Calculated properties

formula; case; theory; remark; Ec − ε(0/2-) [eV]; ε(0/2-) − Ev [eV]
interstitial oxygen in low-density amorphous InGaZnO4 (4.75 g/cm³); at a site where it rests at charge 0 as a peroxide ion, with O bonded to Ga at 1.86 Å, and O bonded to Zn at 1.97 Å, In at 2.14 Å; DD-PBE0; "a learned potential made the glass; not checked against measurements, and a related check on crystals missed; one site in one model"; 1.55; 2.55